Calculated properties

crystal & symmetry & functional & result \\
\hline
rhombohedral In4BSb5 & R3m, No. 160 & PET-OMat-S (machine-learned potential) & volume per atom 32.8 Å3/atom \\
tetragonal SnMgCuAgTe4 & I-4, No. 82 & r2SCAN & calculated min. direct gap 0.348 eV \\
cubic Ga3AlN4 & P-43m, No. 215 & PBEsol & volume per atom 11.1 Å3/atom \\
tetragonal GaCd2LiTe4 & I-42m, No. 121 & SevenNet-0 (machine-learned potential) & bulk elastic modulus 28 GPa \\